Hf$_2$TaSe$_4$Te$_2$ in P3m1, trigonal; HSEsol+SOC; density of states within about 0.2 eV of the Fermi level 0.305 states/eV per atom
Cs$_2$AuCdI in P4/nmm, tetragonal, under 4 GPa pressure; DFT-PBEsol (remark: doubtful); density of states within about 0.2 eV of the Fermi level 0.224 states/eV per atom
Al2Zr2Zn in I4/mmm; DFT (LDA); density of states within about 0.2 eV of the Fermi level 0.788 states/eV per atom
corundum vanadium trioxide, +1% isotropic strain within the (11-20) plane; DFT-PBEsol; density of states within about 0.2 eV of the Fermi level 0.305 states/eV per atom; spin polarisation near the Fermi level 14.86 %; largest spin moment on one atom 0.869 μB; energy relative to the unstrained cell 2.450 meV/atom; mean in-plane stress, positive in tension 4.151 GPa; vs experimental value: unstrained V2O3 (R-3c): ordered moment 1.2 μB (for V)